| crystal | symmetry | system | theory | remark | top zone-centre optical mode [1/cm] |
|---|---|---|---|---|---|
| Mo2TiHf | P4/mmm | - | PET-OMAD-S (machine-learned potential) | without LO-TO splitting | 266 |
| Cd4ZnS2Se3 | R3m | (0001)-plane biaxial strain: +2%, cell clamped out of plane | DFT (r2SCAN) | without LO-TO splitting | 284 |